Calculated properties

Task: estimate the r2SCAN+rVV10 result for a Zr atom (bonded to 4 Cl, and to 2 Ir of the surface) of intact adsorbed ZrCl4 on Ir(111) (clean surface) (adsorbed at a surface density of 0.98 × 10¹⁴ per cm²).
Answer: shortest Zr-Cl bond distance 2.35 Å, longest Zr–Cl bond length 2.54 Å, d_min(Zr_ads–Ir_surf) 2.52 Å, distance from Zr to the farthest surface Ir atom bonded to it 3.06 Å and height h above the top non-H atom of the adsorbate-free slab 2.4 Å

Q: What does r2SCAN+rVV10 give for a Zr atom (bonded to 4 Cl, and to 2 O of the surface) of intact adsorbed ZrCl4 on amorphous HfO2 surface at a coverage of 6.7 OH per nm² (adsorbed at a surface density of 0.84 × 10¹⁴ per cm²) (remark: one small patch, and a learned potential made the glass; a bond of the surface opens)?
A: The shortest Zr-Cl bond distance is 2.37 Å, the longest Zr–Cl bond length is 2.66 Å, the d_min(Zr_ads–O_surf) is 1.94 Å, the distance from Zr to the farthest surface O atom bonded to it is 2.24 Å and the height h above the top non-H atom of the adsorbate-free slab is -0.3 Å.